First-principles data

## Sr2Ca2Sn3PbTe8 (space group No. 12)
DFT-r2SCAN results
energy of mixing from SrCaSn2Te4 and SrCaPb2Te4 in the P2/m structure: -0.987 meV/atom